Mn3InI8 in No. 166 by r2SCAN meta-GGA → Curie Weiss temperature -0.87 K